First-principles data

crystal, symmetry, case, theory, remark, result
GdBiO4, P21/c, at 600 K, r2SCAN, -, cubic-to-harmonic force ratio in percent at classical thermal displacements 22; percent 4-phonon contribution to τ⁻¹ of heat-carrying phonons 19; coherences' conductivity κ_C as a percentage of total lattice thermal conductivity 29
Pt2SeS, P-4m2, -, r2SCAN + SOC, "The undoped crystal's own electrons and holes change the coefficient by 10 μV/K or more up to 10¹⁹ per cm³ at 600 K and up to 10²⁰ at 900 K, and the second set's often at heavier doping and lower temperature too. Those values hang on the gap, and on giving electrons and holes the same relaxation time. r2SCAN usually makes a gap too narrow. HSE06 gives these bands a gap of 1.38 eV", "intrinsic charge-carrier density (n_i, 300 K) 4.3e+15 cm⁻³; intrinsic charge-carrier density (n_i, 600 K) 1.3e+18 cm⁻³; intrinsic charge-carrier density (n_i, 900 K) 1.2e+19 cm⁻³"
cesium diuranate, No. 12, -, r2SCAN, -, average frequency weighted by the Cs partial VDOS 61 cm-1; average frequency weighted by the U partial VDOS 156 cm-1; average frequency weighted by the O partial VDOS 362 cm-1
lithium triniobate, No. 15, -, r2SCAN, -, band center of the strongest IR absorption 569 cm-1; infrared intensity I_IR of the strongest IR-active phonon 3626 km/mol; ΣI_IR 20784 km/mol; maximum polar-mode LO frequency ω_LO 897 cm-1
D03 Fe3Co, No. 225, -, r2SCAN, -, "upper limit of the phonon spectrum 322 cm-1; average phonon frequency 233 cm-1; Θ_D from the first moment of the phonon DOS 448 K; width of the widest forbidden frequency range between phonon bands 0 cm-1; zero-point vibrational energy (ZPVE) 43.4 meV atom⁻¹; constant-volume specific heat (Cv, 298 K) 0.395 kJ/(kg K)"
ordered MgSn0.5Si0.5N2, No. 121, -, r2SCAN, -, root-mean-square displacement of Mg along one axis at 0 K 0.048 Å; root-mean-square displacement of Sn along one axis at 0 K 0.031 Å; root-mean-square displacement of Si along one axis at 0 K 0.040 Å; root-mean-square displacement of N along one axis at 0 K 0.050 Å
ordered Sr0.5Ca0.5S, No. 129, -, r2SCAN+rVV10, -, root-mean-square displacement of Sr along one axis at 298 K 0.086 Å; root-mean-square displacement of Ca along one axis at 298 K 0.095 Å; root-mean-square displacement of S along one axis at 298 K 0.090 Å
MnSc2VO6, P1, -, r2SCAN+U and HSE06, signs depend on the cell's orientation, piezoelectric matrix element d11 (strain-charge form) -0.8 pC/N; piezoelectric matrix element d12 (strain-charge form) 3.2 pC/N; piezoelectric matrix element d13 (strain-charge form) 1.2 pC/N; piezoelectric matrix element d14 (strain-charge form) 4.3 pC/N; piezoelectric matrix element d15 (strain-charge form) 9.7 pC/N; piezoelectric matrix element d16 (strain-charge form) -4.3 pC/N